Task: estimate the r2SCAN+rVV10 result for SnCuAg2Te4 in No. 121.
Answer: elastic modulus c11 58.1 GPa, elastic modulus c12 44.2 GPa, elastic modulus c13 46.1 GPa, elastic modulus c33 64.3 GPa, elastic modulus c44 18.4 GPa and elastic modulus c66 14.6 GPa

Task: estimate the r2SCAN result for Sn2IrBaGe in No. 107.
Answer: elastic modulus c11 124 GPa, elastic modulus c12 41.9 GPa, elastic modulus c13 49.6 GPa, elastic modulus c33 122 GPa, elastic modulus c44 35.1 GPa and elastic modulus c66 40.1 GPa

Task: estimate the r2SCAN result for PtRuMoTa in No. 47.
Answer: elastic modulus c44 205 GPa, elastic modulus c55 178 GPa and elastic modulus c66 157 GPa

Task: estimate the r2SCAN result for ordered PbZr0.5Ti0.5O3 in No. 146.
Answer: elastic modulus c15 1.3 GPa

Q: What does r2SCAN give for AlPSeS3 in No. 1?
A: The elastic modulus c24 is -3.2 GPa, the elastic modulus c25 is 1.3 GPa, the elastic modulus c26 is -2.3 GPa, the elastic modulus c34 is -1.8 GPa, the elastic modulus c35 is 1.7 GPa and the elastic modulus c36 is 1.2 GPa.

Task: estimate the r2SCAN result for Zn3CuPt4La2 in No. 115.
Answer: elastic modulus c11 154 GPa, elastic modulus c12 94.1 GPa, elastic modulus c13 114 GPa, elastic modulus c33 165 GPa, elastic modulus c44 29.6 GPa and elastic modulus c66 30.8 GPa

Task: estimate the r2SCAN+rVV10 result for Cs2ZrTe3 in Cmcm.
Answer: elastic modulus c44 11.0 GPa, elastic modulus c55 1.6 GPa and elastic modulus c66 1.9 GPa

Q: What does r2SCAN give for InRh2Ca2 in No. 127?
A: The elastic modulus c11 is 137 GPa, the elastic modulus c12 is 79.2 GPa, the elastic modulus c13 is 46.4 GPa, the elastic modulus c33 is 107 GPa, the elastic modulus c44 is 32.0 GPa and the elastic modulus c66 is 46.6 GPa.

Task: estimate the r2SCAN result for La3Pt7Au2 in R-3m.
Answer: elastic modulus c11 241 GPa, elastic modulus c12 127 GPa, elastic modulus c13 108 GPa, elastic modulus c33 256 GPa, elastic modulus c44 37.4 GPa and elastic modulus c14 9.0 GPa

Q: What does r2SCAN give for Al2FeSe3S in No. 1?
A: The elastic modulus c24 is 2.5 GPa, the elastic modulus c25 is 0.0 GPa, the elastic modulus c26 is 1.8 GPa, the elastic modulus c34 is 2.4 GPa, the elastic modulus c35 is -2.7 GPa and the elastic modulus c36 is 1.3 GPa.

Q: What does r2SCAN give for ZnCuNiCa in No. 160?
A: The elastic modulus c11 is 155 GPa, the elastic modulus c12 is 65.7 GPa, the elastic modulus c13 is 23.6 GPa, the elastic modulus c33 is 90.2 GPa, the elastic modulus c44 is 15.1 GPa and the elastic modulus c14 is 3.5 GPa.

Task: estimate the r2SCAN+rVV10 result for C24H24B2O6 in P-1.
Answer: elastic modulus c44 25.4 GPa, elastic modulus c55 8.7 GPa, elastic modulus c66 8.2 GPa, elastic modulus c14 0.4 GPa, elastic modulus c15 1.5 GPa and elastic modulus c16 -1.8 GPa

Task: estimate the r2SCAN result for Ga3ZnSr2 in No. 8.
Answer: elastic modulus c46 8.6 GPa

Q: What does r2SCAN+U give for NiCO4 in P21?
A: The elastic modulus c44 is 32.7 GPa, the elastic modulus c55 is 28.2 GPa, the elastic modulus c66 is 22.3 GPa, the elastic modulus c15 is 0.2 GPa, the elastic modulus c25 is 9.3 GPa and the elastic modulus c35 is -7.1 GPa.

Q: What does r2SCAN give for Ag2Mg in No. 63?
A: The elastic modulus c44 is 10.2 GPa, the elastic modulus c55 is 29.9 GPa and the elastic modulus c66 is 28.0 GPa.

Task: estimate the r2SCAN result for lutetium oxysulphide in No. 164.
Answer: elastic modulus c11 233 GPa, elastic modulus c12 99.1 GPa, elastic modulus c13 84.9 GPa, elastic modulus c33 229 GPa, elastic modulus c44 89.0 GPa and elastic modulus c14 9.7 GPa

Q: What does r2SCAN give for HfMnCo in Imma?
A: The elastic modulus c11 is 228 GPa, the elastic modulus c12 is 62.3 GPa, the elastic modulus c13 is 84.0 GPa, the elastic modulus c22 is 288 GPa, the elastic modulus c23 is 134 GPa and the elastic modulus c33 is 192 GPa.

Q: What does r2SCAN give for Zn4MoHf in No. 216?
A: The elastic modulus c11 is 276 GPa, the elastic modulus c12 is 90.6 GPa and the elastic modulus c44 is 93.6 GPa.

Task: estimate the r2SCAN result for InCuPdMg in No. 216.
Answer: elastic modulus c11 128 GPa, elastic modulus c12 98.7 GPa and elastic modulus c44 67.8 GPa

Task: estimate the r2SCAN result for IrZn2CaO6 in No. 15.
Answer: elastic modulus c46 -3.2 GPa

Q: What does r2SCAN give for RuPd2In3 in P4/mmm?
A: The elastic modulus c11 is 201 GPa, the elastic modulus c12 is 117 GPa, the elastic modulus c13 is 131 GPa, the elastic modulus c33 is 172 GPa, the elastic modulus c44 is 71.0 GPa and the elastic modulus c66 is 73.2 GPa.

Q: What does r2SCAN give for NiErC2 in No. 38?
A: The elastic modulus c44 is 146 GPa, the elastic modulus c55 is 96.7 GPa and the elastic modulus c66 is 89.0 GPa.

Q: What does r2SCAN give for LaP7 in No. 14?
A: The elastic modulus c46 is -3.1 GPa.

Q: What does r2SCAN give for AgNiBaP in No. 129?
A: The elastic modulus c11 is 108 GPa, the elastic modulus c12 is 27.6 GPa, the elastic modulus c13 is 31.2 GPa, the elastic modulus c33 is 80.6 GPa, the elastic modulus c44 is 9.6 GPa and the elastic modulus c66 is 37.2 GPa.